Simulation summary

transition-state theory on rev-vdW-DF2//r2SCAN+rVV10 gives the reaction O-H* + O-Ge(OH)3* → (O)2Ge(OH)2* + H2O (condensation; following O-H* + GeCl4 → O-GeCl3* + HCl and then O-GeCl3* + H2O → O-GeCl2(OH)* + HCl and then O-GeCl2(OH)* + H2O → O-GeCl(OH)2* + HCl and then O-GeCl(OH)2* + H2O → O-Ge(OH)3* + HCl; the grafted Ge is bonded to one O of the surface) on amorphous SiO2 with 4.1 OH per nm² (1.45 nm² cell) (remark: not checked against measurements; one patch of a glass that a learned potential made) a log_10 of the elementary rate constant k in s⁻¹ for passage over the barrier at T = 100 °C of 4.4, a log_10 of the elementary rate constant k in s⁻¹ for passage over the barrier at T = 200 °C of 5.9, a log_10 of the elementary rate constant k in s⁻¹ for passage over the barrier at T = 300 °C of 6.9 and a log_10 of the elementary rate constant k in s⁻¹ for passage over the barrier at T = 400 °C of 7.6.
RPBE//rev-vdW-DF2 gives the reaction Ru(acac)2(CO)2* + O* → Ru(CH3C(O)CHC(CH2)O)(acac)(CO)2* + OH* on Ru(10-11) (acac: acetylacetonate) an E_act vs. separately adsorbed reactants of 1.16 eV.
r²SCAN gives oxygen interstitial defect in a-Ga-Zn-O, Ga/Zn = 2/1 (remark: a learned potential made the glass; not checked against measurements; a lower hop is often missed) a standard deviation over sites of the lowest single-hop barrier (charge -2, the spare oxide ion moves on) of 0.37 eV.
a mean-field microkinetic model on optB88-vdW//rev-vdW-DF2 (worse than guessing on published processes) predicts that thermal ALD of Al3Ti on Al-terminated Al3Ti(110) from TiCpCl3, then Al(C2H5)3 (doses: 10 Pa for 2 s then 100 Pa for 10 s, with 5 s purges) (remark: this model missed its lab check; the model has no sink for the precursor's carbon, so any that stays limits growth; no growth of Al3Ti, with solid TiC favoured; that may be false, as this functional puts deposition too far uphill) has a net growth per cycle of aluminum at a deposition temperature of 100 °C of 0.00 atoms/nm², a net growth per cycle of titanium at a deposition temperature of 100 °C of 0.00 atoms/nm², a net growth per cycle of aluminum at a deposition temperature of 200 °C of 0.00 atoms/nm², a net growth per cycle of titanium at a deposition temperature of 200 °C of 0.00 atoms/nm², a net growth per cycle of aluminum at a deposition temperature of 300 °C of 0.00 atoms/nm² and a net growth per cycle of titanium at a deposition temperature of 300 °C of 0.0062 atoms/nm².
HSE06 on r2SCAN geometries predicts that an O atom (bonded to 1 In, 1 Ga and 2 Zn; 3.69 Å from the defect) at interstitial H (charge -1; as H on metal; nearest metals Ga at 1.7 Å, Ga at 1.8 Å, Ga at 2.7 Å, Ga at 2.9 Å and Zn at 3.2 Å) in amorphous indium gallium zinc oxide with an atomic ratio of In:Ga:Zn = 1:4:1 (remark: such values missed their lab check; a learned potential made the glass; usually not the lowest form at this charge) has a ¹⁷O NMR quadrupolar coupling parameter C_Q of 3.17 MHz.
HISS predicts that an O vacancy with added 2 H near the interface of amorphous ZrO2 on amorphous SiO2 (0.3 Å into the amorphous ZrO2 from interface 1) (remark: one site in one model; a lower structure may be missing; the passivant doesn't stay bonded at the defect; a nearby site is lower; a lower state of another sort isn't counted; an unsure charge correction; not checked against measurements) has an energy released on binding 2 free H atoms, for E_F = E_VBM of amorphous ZrO2 of 11.27 eV and an E_bind(2 H) referenced to free atoms, positive for binding, at E_F = midgap of a-ZrO2 of 5.41 eV.
ωB97X-D3(BJ) predicts that the protonolysis reaction RuF5(g) + H2O2(g) → Ru(OOH)F4(g) + HF(g) has a bond length r(Ru–F) (reactant 1, reacting bond) of 1.83 Å, a Ru–F Mayer bond order in the first reactant (reacting bond) of 0.89, a Hirshfeld partial charge on the Ru atom of the first reactant of 1.02 e, a r(H-O) for the reacting bond of reactant 2 of 0.97 Å and a H-O Mayer BO (reacting bond, reactant 2) of 0.98.
transition-state theory on HSE06-D3(BJ)//r2SCAN+rVV10 gives the reaction NH3(g) → NH2* + H* (dissociative adsorption; NH2 goes to the In adatom and H to the N rest atom) at an adatom and the nearest rest atom (bare In and bare N) on InN (000-1) surface, 2×2, In adatoms, otherwise adsorbate-free (in-plane supercell area 1.30 nm²) (remark: r2SCAN+rVV10 missed its lab check on barriers) a log10 of the rate coefficient in s⁻¹ for crossing the barrier out of the adsorbed state at 400 °C of 12.1, a log10 of the rate coefficient in s⁻¹ for crossing the barrier out of the adsorbed state at 550 °C of 12.2 and a log10 of the rate coefficient in s⁻¹ for crossing the barrier out of the adsorbed state at 700 °C of 12.3.
PW6B95-D3(BJ)//ωB97X-D3(BJ) gives the gas-phase reaction of the precursor Ir(C2H4)(acac) with the co-reactant SiH2Cl2, giving Ir(SiH2Cl)(C2H4)(acac)Cl by oxidative addition (acac: acetylacetonate) (remark: the same calculation in ωB97M-V missed its lab check on transition metals' reaction enthalpies) a Δ_rH(298 K) of -188.8 kJ/mol.
r2SCAN + T-matrix predicts that Sb on Ga's site in wurtzite GaN (P63mc) (neutral) (remark: not checked against measurements) has a lowest phonon scattering resonance frequency (sharp or broad) from phase-shift analysis of 2.7 THz.
r2SCAN molecular dynamics gives the recoil ejection of Br from the surface of a-HfO2, initially bare, after adding HBr at 7.5 nm⁻² (kick along the outward normal to the Br atom, which has no covalent bonds to the surface and lies 2.23 Å below the highest atom, 1.19 nm² cell at 0 K, one trajectory after a recoil of 5.44 eV) (remark: a learned potential made the glass) a local magnetic moment in the atomic spheres of the Br at 14.8 fs of 0.00 μ_B, a local magnetic moment in the atomic spheres of the Br at 29.8 fs of 0.00 μ_B, a local magnetic moment in the atomic spheres of the Br at 44.8 fs of 0.00 μ_B, a local magnetic moment in the atomic spheres of the Br at 61.3 fs of 0.00 μ_B, a local magnetic moment in the atomic spheres of the Br at 79.3 fs of 0.00 μ_B and a local magnetic moment in the atomic spheres of the Br at 98.8 fs of 0.00 μ_B.
r2SCAN with half a core hole predicts that an O atom (neighbours Ga at 1.85 Å (which has 4 O), Ga at 1.86 Å (4 O), Zn at 2.00 Å (4 O); 3.36 Å from the defect) at an O vacancy (charge +2; the missing O was bonded to 2 Ga and 1 Zn; nearest metals Zn at 2.1 Å, Ga at 2.3 Å, Ga at 2.9 Å, Ga at 3.0 Å and Zn at 3.7 Å) in amorphous indium gallium zinc oxide with an atomic ratio of In:Ga:Zn = 1:2:1 (remark: such values missed their lab check; a learned potential made the glass) has an O K-edge NEXAFS onset shift referenced to the same atom without the defect of -0.17 eV and an O K-edge XANES centroid shift (same atom, with defect minus without) of 0.40 eV.
optB88-vdW//rev-vdW-DF2 predicts that the reaction Rh(EtCp)(chd)* → Rh(cyclo[C(CHCH3)CHCHCHCH])(chd)* + H* on Rh(211) precovered with 1.1 (EtCp) per nm² (1.78 nm² cell, chd: 1,3-cyclohexadiene) (remark: the same calculation in rev-vdW-DF2 missed its lab check on clean surfaces' barriers; DFT didn't follow the whole path; it binds differently on the clean surface) has a ΔE_TS relative to the clean surface (gas-phase reference for both) of 0.21 eV.
ωB97M-V/SMD//B3LYP-D4 predicts that silicon–oxygen bond rupture by the combined action of HF and H3PO4 in water for the Si(CH3)(OH)2–OSi(OH)3 cluster representing a low-k organosilicate (associative reaction path, 1 M etchant as a preformed complex, 3 added explicit waters) (remark: this method missed its lab check; in ωB97M-V/SMD it lies below a neighboring minimum, so is no barrier from that side) has a ΔG(TS2, Si–O cleavage + H transfer) vs. separated reactants at 25 °C of 52.8 kJ/mol.
rev-vdW-DF2 predicts that Pd_4/Si(100)-p(2×2), clean, asymmetric dimers (most stable structure located, not reacted with the substrate) (remark: the same calculation in r2SCAN+rVV10 missed its lab check; rests on an intact structure that is metastable against reacting with the surface; the flat form isn't level) has an energy per metal atom referenced to the bulk phase of the metal of -0.07 eV, an E_b/n relative to isolated gas-phase atoms (positive = bound) of 4.09 eV and a dissociation energy into adsorbed 2-atom and 2-atom clusters of 0.65 eV.
PBE0-D3(BJ)/SMD//B3LYP-D4 gives the cleavage of the Si–H bond in Si(SiH3)3-H (Si cluster model) by aqueous HF2⁻ (no added explicit water, 1 mol L⁻¹ etchant, associative reaction path) (remark: this method missed its lab check; with so few waters the separated reactants lie too high, so the etchant seems too reactive) a free energy of the pre-reaction complex with respect to the isolated reactants at 25 °C of 31.1 kJ/mol, a ΔG of TS1 for Si-F bond formation at 25 °C with respect to the separate reactants of 80.6 kJ/mol, a Gibbs energy of the addition intermediate at 25 °C measured from the isolated reactants of 55.4 kJ/mol, a G(TS2) − G(separated reactants) for the Si–H bond-breaking and H-transfer step at 25 °C of 77.4 kJ/mol and a free energy of the product complex with respect to the isolated reactants at 25 °C of -22.5 kJ/mol.
r2SCAN-D4//rev-vdW-DF2 predicts that solid Hf(C8H14NO2)2(NEt2)2 (C8H14NO2 has SMILES COCCN=C(C)C=C(C)[O-]) (molecular solid in P21/c, primitive cell of 4 formula units, assumed to pack like the corresponding zirconium compound) (remark: the same calculation in rev-vdW-DF2 missed its lab check on differences between like compounds) has an electronic sublimation energy (no vibrational corrections) of 138.0 kJ/mol, an estimated sublimation enthalpy ΔH_sub at 298 K (static ΔE_sub − 2RT) of 133.1 kJ/mol and a change in D4 dispersion energy on sublimation (static, gas minus crystal) of 98.4 kJ/mol.
RPBE ΔSCF on r2SCAN+rVV10 geometries gives a surface Ta atom (bonded to 10 Ta, and to C of the adsorbate; level with the adsorbate-free surface's top heavy atom) beside the adsorbed product of the step Et* → CH2=CH2* + H* (earlier: Et is adsorbed alone) on Ta(110) (clean surface) (θ = 0.81 nm⁻²) (remark: the product may have lower forms) a Ta 4f7/2 core-level binding energy (CLBE, Fermi-level reference, aligned to one measured peak) of 21.95 eV and a Ta 4f7/2 relative binding energy (substrate line set to zero) of 0.39 eV.
r2SCAN+rVV10 predicts that a freestanding anatase (I41/amd) TiO2 (101) slab with 6 cation layers (1 Si_Ti in a bare 2×1 cell of 39 Å², dopants in the innermost layers) (remark: not checked against measurements) has a mean CN_eff(Si) of 5.9, an avg. bond length (Si) of 1.802 Å, an avg. Si partial charge (Bader) of 3.25 e and an average change in host bond vectors far from the dopant sites of 0.02 Å.
r2SCAN+rVV10 predicts that a surface C atom (bonded to 3 C, and to O of the adsorbate; level with the adsorbate-free surface's top heavy atom) beside reacted atomic O (turned into OH (with H from the slab, on C)) on fully H-terminated diamond(111), one H per top-layer C (θ = 1.14 nm⁻²) (remark: other products may be lower) has an interatomic distance between bonded C atoms of 1.54 Å and a bond length between surface C and adsorbate O of 1.44 Å.
HSE06 on r2SCAN geometries gives an O atom (bonded to 4 Zn at 1.95 to 2.08 Å) (the lower in coupling of 2 such) in amorphous Ga-Zn oxide (Ga:Zn = 1:5) (defect-free, quenched sample 4) (remark: such values missed their lab check; a learned potential made the glass) a ¹⁷O NMR quadrupolar coupling parameter C_Q of -1.63 MHz.
LDA predicts that tetragonal (P42/nmc) HfO2 with Sc on 9.38% of the cation sites and V on 9.38% of the cation sites (stress-free, one quasi-random Hf26Sc3V3O64 cell) (remark: the same calculation in r2SCAN+rVV10 missed its lab check; the tetragonal cell is distorted, and is tetragonal only on average) has an energy difference from the polar Pca2_1 phase, E − E(Pca2_1) of -0.8 meV per formula unit.
HISS predicts that a vacancy of N next to interstitial H in beta-Si3N4 (P63/m) (on the N site with 3 Si neighbours at a mean 1.74 Å, net spin 0 μB at charge 0 and 1 μB at charge -1, in a metastable form at charge 0) (remark: one charge is never the lowest (negative U); one vibration describes it poorly; from an extrapolated curve; such barriers missed their lab check, and real ones can be far lower) has a classical electron capture barrier at charge 0 from the configuration coordinate diagram of 0.13 eV.
r2SCAN+rVV10 predicts that a bilayer of PtSSe (S-Pt-Se from the bottom) in AbC AbC stacking (anion positions in capital letters, lowest atomic plane first) has an interlayer distance between facing atomic planes of 2.804 Å, a frequency of the shearing vibration between rigid layers of 21.5 1/cm and a layer-breathing mode (LBM) frequency for rigid layers of 23.2 1/cm.